| Compound | Space group | Theory | Average electron effective mass [mₑ] |
|---|---|---|---|
| Mg2CaNP | No. 123 | DFT (LDA) | 0.06 |
| Cd2BaO3 | No. 164 | DFT-PBEsol | 0.23 |